Calculated properties

With HSE06+D3, we obtain for monoclinic C9H3Cl2NO2S [C2/c, no. 15] a calculated smallest valence-to-conduction band gap at the same k-point of 3.732 eV.
Calculations on SiO2 [C2] with WC (remark: doubtful) yield an orientationally averaged effective hole mass (harmonic average) of 4.610 m_0.
Calculations on hexagonal S2 Se2 Sn1 V1 [P-6m2, no. 187] with HSE06 yield a near-Fermi-level density of states (DOS, window half-width ≈ 0.2 eV) of 0.312 states/eV per atom, a spin polarisation near the Fermi level of 30.88 % and a largest on-site spin moment of 1.659 μB.
With PBEsol, we obtain for TaW4Mo5 [P4/mmm] (remark: doubtful: two programs disagree under PBEsol) a reflectance at 589 nm of 51.27 %, an index of refraction at 589 nm of 3.396, an optical constant k at λ = 589 nm of 2.925 and an optical constant k at λ = 193 nm of 2.941.
With PBEsol, we obtain for Hf2V3N5 [P-6m2] a near-Fermi-level density of states (DOS, window half-width ≈ 0.2 eV) of 0.396 states/eV per atom.
Calculations on trigonal Co4 Ni1 Pd1 [P3m1, no. 156] (lattice fixed to that of PtCo4Pd) with PBEsol yield a net magnetic moment μ of 1.29 μB/atom.
Calculations on orthorhombic Cd2 Ni3 Pt3 [Pmmm, no. 47] with PBEsol (remark: without LO-TO splitting) yield a highest optical phonon frequency at Γ of 222 1/cm.
With SOGGA11, we obtain for monoclinic Co3 Pd1 V2 [C2, no. 5] (lattice fixed to that of V2Co3Ni) a near-Fermi-level density of states (DOS, window half-width ≈ 0.2 eV) of 1.417 states/eV per atom, a spin polarisation near the Fermi level of -31.54 % and a largest on-site spin moment of 0.785 μB.
Calculations on MgCuZn2O4 [I-42m] with r2SCAN yield a unit-cell edge length a of 4.485 Å, a cell parameter along the c axis of 9.362 Å, a ρ of 4.984 g/cm3, a ⟨d_NN⟩ of 1.969 Å, a minimum first-shell distance around Cu of 1.980 Å and a largest Cu–ligand distance in the first coordination shell of 1.980 Å.
Calculations on PtPd3Ni4 [I4/mmm] with PET-OMat-S (machine-learned potential) (remark: without LO-TO splitting) yield a highest optical phonon frequency at Γ of 238 1/cm.
Calculations on orthorhombic Ag2 Cr1 F1 Se2 [Pmmn, no. 59] (without spin polarization) with mBEEF yield a near-Fermi-level density of states (DOS, window half-width ≈ 0.4 eV) of 0.759 states/eV per atom.
With TASK, we obtain for tetragonal Cd2 Ga1 Li1 S4 [I-42m, no. 121] an orientationally averaged effective hole mass (harmonic average) of 0.616 m_0.